Simulation summary

- Ga-Zn-O in the amorphous phase (Ga:Zn at. ratio 1:5), Zn atom (bonded to 3 O and 1 H; to 4 O without the defect; 1.90 Å from the defect) at an O vacancy holding two H (charge +2; as one H on metal and a hydroxyl; the missing O was bonded to 2 Ga and 1 Zn; nearest metals Ga at 1.7 Å, Zn at 2.0 Å, Ga at 2.9 Å, Zn at 3.0 Å and Ga at 3.3 Å): HSE06 on r²SCAN geometries (remark: such values missed their lab check; a learned potential made the glass) ⁶⁷Zn quadrupolar coupling constant C_Q 27.6 MHz